DFT results

[DFT (LDA)] Pb2Bi2Te5 [P-3m1] (remark: doubtful: it includes the strain energy of another functional's geometry): heat of formation = -0.20 eV atom⁻¹; vs expt.: formation enthalpy -225 kJ/mol, or -0.259 eV/atom
[DFT (r2SCAN)] CaPbHf2O6 [P4/mmm] (remark: doubtful: it includes the strain energy of another functional's geometry): heat of formation = -3.22 eV atom⁻¹
[DFT (LDA)] InAlPI [P4mm]: heat of formation = -0.14 eV atom⁻¹
[DFT (PBE)] W2AlN3 [Immm] (remark: doubtful: it includes the strain energy of another functional's geometry): heat of formation = -0.56 eV atom⁻¹
[MACE-MPA-0 (machine-learned potential)] LaMnCo [Imma]: heat of formation = 0.00 eV atom⁻¹
[WC] Mn4GaAlB4 [C2/m] (remark: doubtful: it includes the strain energy of another functional's geometry): heat of formation = -0.41 eV atom⁻¹
[DFT (PBE)] HgSiNAs [P3m1]: heat of formation = 0.22 eV atom⁻¹
[DFT (PBE)] LuLaRu6Si4 [P6/mmm] (remark: doubtful: it includes the strain energy of another functional's geometry): heat of formation = -0.56 eV atom⁻¹